DFT results

CuAl (C2/m), 0.2 at.% excess Al, cell with β = 125° by r²SCAN + transition-state theory with r²SCAN vibrations (remark: this method missed its lab check on diffusion in compounds; leaves out a mechanism that could be faster; a lower path may exist) -> activation volume of the effective mass-transport diffusion coefficient of complete formula units, non-tracer, ∥ c -0.26 atomic volumes